Calculated properties

1. Cd7Se3Te4 (R3m), Bi substituting for Te (site 2 of 4), 1 in 12: r2SCAN lattice parameter a 4.500 Å, unit-cell edge length c 77.80 Å, average distance from the dopant site to its 4 nearest neighbors 2.834 Å, relative change in volume per atom 0.224 %
2. AlTaSi(0001) surface (P3$_{2}$12, No. 153), 6.7 Å slab: HSE06 (remark: doubtful: it includes the strain energy of another functional's geometry) γ$_{surf}$ 2.26 J m⁻²
3. RhSr$_{6}$Sb$_{2}$, (10-10) slab, approximately 8 Å thick, indexed in the ordered unit cell, with Ca on the outermost Sr sites: r2SCAN calculated band gap E$_{g}$ 0.00 eV
4. D019 Ir$_{3}$W (P6$_{3}$/mmc, No. 194), Co-for-W substitution, 1-in-6 replacement: PBEsol density of states within about 0.4 eV of the Fermi energy 0.619 states/eV per atom, spin polarisation of the electronic states near the Fermi level -10.93 %, total spin magnetic moment of the cell 3.249 μB, largest on-site spin moment 2.019 μB
5. HfZrV2S8 (C2/m), sheet, 2 layers: r2SCAN (remark: doubtful: the gap is so narrow that the bands may be crossed or inverted) calculated band gap E$_{g}$ 0.13 eV
6. Cd$_{5}$OS$_{4}$(100) surface (I-4m2, No. 119), 4.1 Å slab: r2SCAN (remark: doubtful: the cells may differ in a second way, such as a distortion that only some of them made, so their differences needn't come from the stated change) γ$_{surf}$ 0.43 J m⁻²
7. BiAgBa (P6$_{3}$/mmc, No. 194), Ca-for-Ba substitution, 1-in-8 replacement: MACE-MPA-0+D3(BJ) (machine-learned potential) substitution energy 0.48 eV
8. Ga$_{2}$Pt$_{2}$YSr (C2/m, No. 12): r2SCAN lattice parameter a 7.629 Å, lattice constant b 4.405 Å, unit-cell edge length c 7.855 Å
9. Zn$_{4}$IrY$_{5}$ (P4/mmm, No. 123): PBEsol atomic volume 21.3 A^3/atom
10. Sc$_{4}$PTeS$_{2}$ (Imma, No. 74): r2SCAN density of states within about 0.4 eV of the Fermi energy 0.495 states/eV per atom
11. V$_{2}$NiO$_{6}$(001) surface (C2/c, No. 15), 10.6 Å slab: r2SCAN electron affinity 6.22 eV
12. CuNi$_{5}$(101) surface (P4/mmm, No. 123), 7.2 Å slab: HSE06 calculated band gap E$_{g}$ 0.00 eV
13. GaNiSc$_{2}$, (110) slab, approximately 9 Å thick, indexed in the ordered unit cell, with Pd on the outermost Ni sites: r2SCAN WF 3.84 eV
14. Pd$_{8}$Nb, (100) slab, thickness ≈ 8 Å, indexed as {110} in the underlying cubic cell, Ni substituted for the outermost Pd: HSE06 (remark: doubtful) WF 4.28 eV
15. Cu2ZnSiSe4 (Pmn21), B substituting for Zn, 1 in 4: r2SCAN lattice parameter a 7.790 Å, lattice constant b 6.680 Å, unit-cell edge length c 6.355 Å, average distance from the dopant site to its 4 nearest neighbors 2.128 Å, relative change in volume per atom -2.176 %
16. Mn$_{2}$PbBr$_{6}$, 2D sheet: LDA VBM depth below vacuum 6.57 eV